DFT results

| formula | symmetry | system | method | remark | log₁₀ c_v for 50% S trapping at 100 °C (c_v in vacancies per host atom) | log₁₀ c_v for 50% S trapping at 400 °C (c_v in vacancies per host atom) | log₁₀ c_v for 50% S trapping at 800 °C (c_v in vacancies per host atom) |
|---|---|---|---|---|---|---|---|
| ruthenium monoaluminide | Pm-3m, cubic | S at a vacancy trap on the Ru sublattice | RPBE on rescaled r2SCAN geometries | not checked against measurements | -40.7 | -23.2 | -15.1 |
| nickel monosilicide | Pnma, orthorhombic | S at a vacancy trap on the Ni sublattice | RPBE on rescaled r2SCAN geometries | not checked against measurements | -26.4 | -14.8 | -9.4 |
| IrAl | Pm-3m | S trapped at a vacancy of Al | r2SCAN+rVV10 on rescaled r2SCAN geometries | not checked against measurements; the real crystal is probably full of vacancies, unlike this ideal one; the small cell strains the interstitial, raising its energy | -47.7 | -26.9 | -17.3 |